First-principles data

* trigonal Hg₂Zn₂S₃Se (P3m1), -1.2% biaxial strain in the (11-20) plane: PET-OMat-S (machine-learned potential) energy relative to the unstrained cell 1.945 meV/atom, mean in-plane stress, positive in tension -1.074 GPa
* rhombohedral AuFe (R3̄m): PBEsol calculated band gap 0.00 eV